First-principles data

clean (110) face of Al₀.₅Ga₀.₅As, reaction AsH3(g) → AsH2* + H* (dissociative adsorption; AsH2 goes to the Ga atom and H to the As atom) at two bonded surface atoms (bare Ga and bare As), 1.36 nm² cell | r2SCAN+rVV10 (remark: one random arrangement of the alloy) | As-Ga internuclear distance across the new bond in the optimized product structure: 2.43 Å | H-As internuclear distance across the new bond in the optimized product structure: 1.51 Å